Computed values

| Crystal | Space group | Theory | Result |
|---|---|---|---|
| tetragonal Sc4AgZn3 | #123 | DFT (r2SCAN) | stiffness coefficient c11 116 GPa; stiffness coefficient c12 68.9 GPa; stiffness coefficient c13 66.7 GPa; stiffness coefficient c33 118 GPa; stiffness coefficient c44 67.2 GPa; stiffness coefficient c66 67.6 GPa |
| tetragonal Li4NH | #88 | DFT (r2SCAN) | stiffness coefficient c11 92.7 GPa; stiffness coefficient c12 19.4 GPa; stiffness coefficient c13 19.3 GPa; stiffness coefficient c33 131 GPa; stiffness coefficient c44 35.8 GPa; stiffness coefficient c66 8.9 GPa |
| rhombohedral Pd3AuGa4 | #146 | DFT (r2SCAN) | stiffness coefficient c15 3.6 GPa |
| triclinic C3H11ClNOP | #2 | r2SCAN+rVV10 | stiffness coefficient c45 0.4 GPa; stiffness coefficient c46 0.6 GPa; stiffness coefficient c56 1.1 GPa |